First-principles data

r²SCAN predicts that Hg4[B3O5(OH)]2·H2O in P1 has a formation energy of -1.7 eV/atom. r²SCAN gives LiLuCo₂B₈ in Amm2 a bulk modulus of 209 GPa. r²SCAN predicts that MgAl₂Ge₂O₈ in Cmce has a magnetic moment of 0.0 μB/atom. r2SCAN+rVV10 gives AgI (silver monoiodide) in P6₃/mmc a formation energy of -0.3 eV/atom. Measurements on AgI (hexagonal, P63mc) find a formation enthalpy of -62 kJ/mol (298 K). r²SCAN gives NaMgAlF₆ in Imma a density of 2.56 g/cm³, an energy above competing phases of 36 meV/atom and a cohesive energy of 4.95 eV/atom. HSE06, on the structure from r2SCAN+rVV10 predicts that cubic gallium monoarsenide has an electronic permittivity in HSE06 of 10.71. Experimentally, it has an electronic permittivity of 10.9 (cubic). PET-OMAD, Reuss's bound at 300 K, on a structure that the potential relaxed and DFT didn't predicts that CaCdSn in P-62m has a Reuss bulk modulus at 300 K by a learned potential of 55.9 GPa. Boltzmann equation in PET-MAD, on a structure that the potential relaxed and DFT didn't gives NaZnP in P6₃/mmc (temperature: 300) a share of the lattice thermal conductivity that is tunnelling between modes at 300 K by the Boltzmann equation in a learned potential of 4 %, a share of the heat-carrying phonons' scattering that is by four-phonon collisions at 300 K by the Boltzmann equation in a learned potential of 25 % and a free path beyond which half of the heat is carried at 300 K by the Boltzmann equation in a learned potential of 9.8 nm.